When the reaction O-[C3H9Si]* + Ru(EtCp)2 → O-Ru(EtCp)* + [C3H9Si]EtCp (Ru(EtCp)2 = bis(ethylcyclopentadienyl)ruthenium) at a full inhibitor layer of (dimethylamino)trimethylsilane (bound by SiMe3(NMe2) + H* → SiC3H9* + C2H7N; 2.7 per nm²) on a-Al2O3 with a surface OH coverage of 7.2 per nm² (lateral cell area: 1.11 nm²) is calculated with r²SCAN+rVV10 (remark: not checked against measurements; a higher saddle may lie on the way; from a constrained structure, not a true saddle; one patch of a glass that a learned potential made; the slab has a lower form), the energy of the transition state with respect to the separated reactants is 3.47 eV and the energy barrier with respect to the adsorbed state is 4.23 eV.